Computed values

r2SCAN with hybrid band edges gives the InAs–a-BaO interface (remark: a learned potential made the glass; this method failed its lab check) an electron injection barrier of 2.774 eV. r2SCAN+rVV10 shifted to the HSE06 gap gives Rb<sub>2</sub>CuBr<sub>7</sub> in I4/mmm a n(589 nm) of 1.67. r²SCAN predicts that iridium-193 Mössbauer spectra of CaIr<sub>2</sub>Al<sub>3</sub> in Cmcm has a quadrupole splitting ΔE<sub>Q</sub> of Ir of -4.73 mm/s, an electric field gradient V<sub>zz</sub> at Ir of -30.7 ×10²¹ V/m² and an Ir-site field-gradient asymmetry parameter of 0.00. r²SCAN predicts that Ca<sub>5</sub>Au<sub>2</sub>N<sub>4</sub> in P4/ncc has an electric field gradient V<sub>zz</sub> at Au of -68.7 ×10²¹ V/m², an Au-site field-gradient asymmetry parameter of 0.05, a magnitude of e²qQ/h at the Au site of 908 MHz and a highest Au NQR frequency of 454 MHz. r2SCAN+rVV10 with HSE06 band edges gives a film of tetragonal ZrO<sub>2</sub>(101) on Bi<sub>2</sub>GeTe<sub>4</sub>(0001) (remark: this method missed its lab check) a conduction band offset of the film with respect to the substrate of 2.76 eV. r2SCAN+rVV10 predicts that CuGaTeSe in R3m has a square root of the per-axis mean-square displacement (MSD) of Cu at 0 K of 0.051 Å, a square root of the per-axis mean-square displacement (MSD) of Ga at 0 K of 0.047 Å, a square root of the per-axis mean-square displacement (MSD) of Te at 0 K of 0.040 Å and a square root of the per-axis mean-square displacement (MSD) of Se at 0 K of 0.044 Å. r2SCAN with HSE06 band edges predicts that vanadium incorporated on the Zr sublattice in o-zirconium(IV) nitride (site 4c at 0.07 0.25 0.12, in equilibrium with the phases into which the crystal would decompose) has a charge-state +1 formation energy (E<sub>F</sub> at the VB maximum) of -0.14 eV. r2SCAN+rVV10 with HSE06 band edges predicts that the Ti(10-11)/1L BiOCl junction (remark: the sheet didn't stay whole; this method failed a lab check: a barrier's change between two contacts, against spectra) has an n-SBH of 0.668 eV. r2SCAN+rVV10 predicts that GeOSe in P2<sub>1</sub>/c has a square root of the per-axis mean-square displacement (MSD) of Ge at 0 K of 0.042 Å, a square root of the per-axis mean-square displacement (MSD) of O at 0 K of 0.068 Å and a square root of the per-axis mean-square displacement (MSD) of Se at 0 K of 0.051 Å. HSE06 gives Se on P's site in Ag3Sn2Ge3P6 in I-43m (remark: further charges may be stable) an E(+/−) - E<sub>VBM</sub> of 0.44 eV and an E<sub>CBM</sub> - E(+/−) of 0.06 eV. r2SCAN+SOC gives CB electrons in AgCuZrTe<sub>3</sub> in C2/m (remark: The undoped crystal's own electrons and holes change the coefficient by 10 μV/K or more up to 10¹⁸ per cm³ at 300 K, up to 10¹⁹ at 600 K and up to 10²⁰ at 900 K, and the second set's often at heavier doping and lower temperature too. Those values, of which some even have their sign reversed, hang on the gap, and on giving electrons and holes the same relaxation time. r2SCAN usually makes a gap too narrow. HSE06 gives these bands a gap of 0.54 eV) a S at carrier concentration 1e+18 cm⁻³ and T = 600 K of 8 μV K⁻¹. r2SCAN+SOC gives CB electrons in zirconium diselenide in P6<sub>3</sub>mc (remark: The undoped crystal's own electrons and holes change the coefficient by 10 μV/K or more up to 10¹⁸ per cm³ at 600 K and up to 10¹⁹ at 900 K, and the second set's often at heavier doping and lower temperature too. Those values hang on the gap, and on giving electrons and holes the same relaxation time. r2SCAN usually makes a gap too narrow. HSE06 gives these bands a gap of 0.92 eV) a S at carrier concentration 1e+18 cm⁻³ and T = 900 K of -49 μV K⁻¹.